{"formula": "amorphous Se71Ge16Sb13", "xc": "r2SCAN with HSE06's shift", "remark": "a learned potential made the glass", "refractive index at a wavelength of 1550 nm": 2.702}
{"formula": "amorphous Sb40Ge28Te17S15", "xc": "r2SCAN with HSE06's shift", "remark": "a learned potential made the glass", "refractive index at a wavelength of 1550 nm": 4.928}
{"formula": "amorphous Te71Ge15Sb14", "xc": "r2SCAN with HSE06's shift", "remark": "a learned potential made the glass", "refractive index at a wavelength of 1550 nm": 4.734}
{"formula": "amorphous Se54Ge30Si16", "xc": "r2SCAN with HSE06's shift", "remark": "a learned potential made the glass", "refractive index at a wavelength of 1550 nm": 2.890}